Calculations on an I dopant on a Se site (next to 3 Cu and 1 Ge) in copper germanium selenide (Cmc21, #36) (1 in every 18 substituted) with r2SCAN yield a lattice parameter along the a axis of 11.79 Å, a cell parameter along the b axis of 6.823 Å, a lattice constant c of 6.583 Å, an average distance from the dopant site to its 4 nearest neighbors of 2.709 Å and a per-atom volume change ΔV/V0 of 2.281 %.
Calculations on VCr3Fe10 (Amm2, #38) with r2SCAN (remark: doubtful) yield a V/N of 11.9 Å3/atom.
Calculations on Sc4Pt2CuCd (C2/m, #12) with rev-vdW-DF2 yield a theoretical band-gap energy of 0.00 eV.
With PBEsol, we obtain for a (0001)-oriented slab of RuIr2Co2 (film thickness ~10 Å, plane indexed on the ordered lattice, Rh replacing the outermost Ir atoms) a WF of 5.23 eV.
Calculations on a neutral Cd antisite on the Te site (site 1 of 2) in Cd6SSe2Te3 (P-4m2, #115) (24-atom supercell) with PBEsol (remark: doubtful: the moment doesn't fit the electron count, so bands are partly filled on this k-mesh) yield a theoretical electronic gap between occupied and empty levels of 0.000 eV.
With r2SCAN, we obtain for a neutral Ga vacancy defect (site 2 of 4) in InGa4AlSb6 (Pm, #6) (24-atom supercell) a theoretical largest spacing between adjacent energy levels near the Fermi level of 0.451 eV and a theoretical electronic gap between occupied and empty levels of 0.000 eV.
With HSE12s+SOC, we obtain for a neutral Al antisite on the Ge site in Ca3ZnAl3Ge2 (P-62m, #189) (27-atom supercell) an electronic density of states near the Fermi level (within about 0.4 eV) of 0.251 states/eV per atom.
With HSE06, we obtain for a Si dopant on a Sn site in full-Heusler ZrRu2Sn (1 in every 8 substituted) a ΔE_sub of -0.30 eV.